HSE06 hybrid DFT run on LaNb3O9 (space group P2_1/m, No. 11), (001) facet, top layer 2 O, then La, from the bulk band edges finished: electron affinity (EA) = 3.28 eV
HSE06 hybrid DFT run on Na14Mn2O9 (space group P-3, No. 147), (0001) facet, top layer 3 Na, then 3 O, from the bulk band edges finished: electron affinity (EA) = 0.68 eV
r2SCAN meta-GGA run on La2SiO4Se (space group Pbcm, No. 57), (100) facet, top layer Se, then La, from the bulk band edges finished: electron affinity (EA) = 2.80 eV
HSE06 hybrid DFT run on La2FeAlO6 (space group R-3, No. 148), (11-20) facet, top layer O, then O and O, from the bulk band edges finished: electron affinity (EA) = 3.22 eV
HSE06 hybrid DFT run on chalcopyrite BeSiAs2, (001) facet, top layer half a plane of As, then BeSi, from the bulk band edges finished: electron affinity (EA) = 4.17 eV
HSE06 hybrid DFT run on NASICON-type MnTi4(PO4)6, (0001) facet, top layer Ti, then 3 O, from the bulk band edges finished: electron affinity (EA) = 4.96 eV
HSE06 hybrid DFT run on double perovskite Sr2MgMoO6 (space group I4/m, No. 87), (100) facet, top layer O, then O, from the bulk band edges finished: electron affinity (EA) = 3.60 eV
r²SCAN+U run on Na2Mn3Cl8 (space group R-3m, No. 166), (0001) facet, top layer Na, then 4 Cl, from the bulk band edges finished: electron affinity (EA) = 1.33 eV
HSE06 hybrid DFT run on K4ZnBi2 (space group C222_1, No. 20), (010) facet, top layer half a plane of K, then K2Zn, from the bulk band edges finished: electron affinity (EA) = 1.61 eV
HSE06 hybrid DFT run on La3MgAlS7 (space group P6_3, No. 173), (10-10) facet, top layer half a plane of Mg, then S, from the bulk band edges finished: electron affinity (EA) = 2.07 eV
r2SCAN meta-GGA run on Ba3Si6O12N2 (space group P-3, No. 147), (10-10) facet, top layer Si, then O, from the bulk band edges finished: electron affinity (EA) = 0.85 eV
HSE06 hybrid DFT run on Mg3Se2S (space group Cc, No. 9), (010) facet, top layer Mg2SeS, then Mg2Se2, from the bulk band edges finished: electron affinity (EA) = 2.98 eV
HSE06 hybrid DFT run on Sr3VO6 (space group Cmc2_1, No. 36), (110) facet, top layer O, then Sr and O, from the bulk band edges finished: electron affinity (EA) = 2.92 eV
HSE06 hybrid DFT run on CuIn3P2Te2 (space group P-4m2, No. 115), (001) facet, top layer half a plane of Cu, then Te, from the bulk band edges finished: electron affinity (EA) = 4.23 eV
r2SCAN meta-GGA run on Ba2NF (space group R-3m, No. 166), (0001) facet, top layer half a plane of F, then Ba, from the bulk band edges finished: electron affinity (EA) = 1.71 eV
HSE06 hybrid DFT run on Cu2AlBS4 (space group I-4, No. 82), (110) facet, top layer CuBS2, then S, from the bulk band edges finished: electron affinity (EA) = 3.24 eV
HSE06 hybrid DFT run on thortveitite-type Mn2P2O7 (space group C2/m, No. 12), (010) facet, top layer Mn, then 2 O, from the bulk band edges finished: electron affinity (EA) = 1.08 eV
HSE06 hybrid DFT run on half-Heusler YPtSb, (100) facet, top layer half a plane of Pt, then YSb, from the bulk band edges finished: electron affinity (EA) = 3.10 eV
r2SCAN meta-GGA run on KNaMoO2F4 (space group P4/nmm, No. 129), (001) facet, top layer O, then Na, from the bulk band edges finished: electron affinity (EA) = 6.06 eV
HSE06 hybrid DFT run on Sr5Si2N6 (space group C2/c), (11-1) surface, ending in Sr over N, from the bulk band edges finished: electron affinity (EA) = -0.14 eV
HSE06 hybrid DFT run on ZnGeAsP (space group Cc), (010) surface, ending in ZnGeAsP over ZnGeAsP, from the bulk band edges finished: electron affinity (EA) = 3.79 eV
HSE06 hybrid DFT run on AgMg2GaSe4 (space group I-42m, No. 121), (110) facet, top layer Se, then 2 Mg, from the bulk band edges finished: electron affinity (EA) = 3.94 eV
r²SCAN+U run on MnSiO3 (space group Pbcn, No. 60), (110) facet, top layer O, then Mn, from the bulk band edges finished: electron affinity (EA) = 3.08 eV
HSE06 hybrid DFT run on Ca3V2O8 (space group C2/m, No. 12), (201) facet, top layer O, then 2 O, from the bulk band edges finished: electron affinity (EA) = 2.88 eV
r2SCAN meta-GGA run on Co4SnS8 (space group F-43m, No. 216), (110) facet, top layer half a plane of S, then Co, half a plane of S and Co2SnS4, from the bulk band edges finished: electron affinity (EA) = 5.19 eV
HSE06 hybrid DFT run on YGaO3 (space group C2/c, No. 15), (100) facet, top layer Ga, then O and 2 O, from the bulk band edges finished: electron affinity (EA) = 3.53 eV
HSE06 hybrid DFT run on Ba3AgBiO6 (space group R-3c), (01-12) surface, ending in half a plane of Bi over O, from the bulk band edges finished: electron affinity (EA) = 2.32 eV
HSE06 hybrid DFT run on Na2CdCl4 (space group Pbam, No. 55), (010) facet, top layer Cl, then Na, from the bulk band edges finished: electron affinity (EA) = 2.57 eV
HSE06 hybrid DFT run on Gd5Y3O12 (space group I2_12_12_1, No. 24), (101) facet, top layer YO3, then 2 Gd, from the bulk band edges finished: electron affinity (EA) = 0.32 eV
r2SCAN meta-GGA run on monoclinic Dy2O3 (space group C2/m), (010) surface, ending in Dy2O3 over Dy2O3, from the bulk band edges (remark: 4f levels left out) finished: electron affinity (EA) = 0.44 eV
r2SCAN meta-GGA run on RbAlF4 (space group P4/mbm, No. 127), (100) facet, top layer F, then RbAlF2, from the bulk band edges finished: electron affinity (EA) = 0.14 eV
r2SCAN meta-GGA run on BaPd2S4 (space group P21/m), (010) surface, ending in half a plane of PdS2 over BaPdS2, from the bulk band edges finished: electron affinity (EA) = 4.56 eV